DFT results

| Compound | Space group | Functional | Remark | Result |
|---|---|---|---|---|
| ScZrRh6 | P63/mmc | r²SCAN | - | volume 15 Å³/atom |
| perovskite NaCoF3 | - | r²SCAN+U | - | V_zz(Na) -0.69 ×10²¹ V/m²; Na quadrupolar asymmetry parameter η_Q 0.47; magnitude of e²qQ/h at the Na site 1.75 MHz; max. NQR freq. (Na) 0.905 MHz; V_zz(Co) 9.54 ×10²¹ V/m²; Co quadrupolar asymmetry parameter η_Q 0.32 |
| La2IrZn7 | P-4m2 | r²SCAN | - | orbital-resolved DOS at E_F for La 5d (eV⁻¹ per La atom) 1.15; orbital-resolved DOS at E_F for La 4f (eV⁻¹ per La atom) 0.10; orbital-resolved DOS at E_F for Ir 5d (eV⁻¹ per Ir atom) 0.42; orbital-resolved DOS at E_F for Zn 3d (eV⁻¹ per Zn atom) 0.011 |
| WNiP2 | P63/mmc | r²SCAN | metallic, and in good metals electrons carry most of the heat | electron thermal conductivity k_e at 300 K (WF law) 32 W/m·K; bulk-to-shear modulus ratio 1.69; longitudinal wave velocity 6.25 km s⁻¹; shear wave velocity 3.60 km s⁻¹; mean acoustic wave velocity 3.99 km s⁻¹; Debye temperature θ_D 500 K; minimum lattice contribution to the thermal conductivity 1.3 W/m·K |